First-principles data

At the GGA-PBEsol level, RuZrSr$_2$O$_6$ (space group I4/m) shows a lattice parameter a of 5.628 Å, a lattice parameter c of 8.070 Å, a ρ of 6.022 g/cm^3, a mean nearest-neighbour distance of 2.108 Å and a mean bond length at the Sr site for 12-fold coordination of 2.834 Å.